A substitutional Mn impurity at the Zn site in zinc oxide (ZnO) (charge +1, spin 2, about Cs symmetry, nucleus: Zn with 4 O at 1.95 to 2.00 Å, 3.28 Å from the atom with the most spin) was studied in r²SCAN on HSE06 geometries, where its ⁶⁷Zn quadrupolar coupling constant CQ equals 10.9 MHz and its integrated spin magnetization in the atom's Voronoi volume equals 0.006 electrons.
Zn on Si's site next to interstitial Fe in diamond cubic Si (Fd-3m) (charge -1, spin 3/2, about C3v symmetry, nucleus: Zn with 4 Si at 2.29 to 2.42 Å and 1 Fe at 2.46 Å, part of the defect, 2.46 Å from the atom with the most spin) was studied in DD-PBE0 on HSE06 geometries, where its ⁶⁷Zn quadrupolar coupling constant CQ equals -23.4 MHz and its integrated spin magnetization in the atom's Voronoi volume equals 0.060 electrons.
Within PBEsol on HSE06 geometries, a native O interstitial paired with a substitutional Hf impurity at the In site in indium gallium zinc oxide (InGaZnO4) (P2/m, #10) (Ga and Zn ordered in rows, charge 0, spin 1/2, on the In site with 6 O at a mean 2.19 Å, about Cs symmetry, nucleus: Zn with 6 O at 2.02 to 2.26 Å, 2.07 Å from the atom with the most spin) (remark: this charge is never the stable one) is found to have a ⁶⁷Zn quadrupolar coupling constant CQ of 14.6 MHz and an integrated spin magnetization in the atom's Voronoi volume of 0.004 electrons.